Calculated properties

At the HSE06 with spin–orbit coupling level, KZn4P3 in R-3m, #166 shows an intrinsic carrier density at 600 K of 1.3e+15 cm⁻³ and an intrinsic carrier density at 900 K of 1e+17 cm⁻³.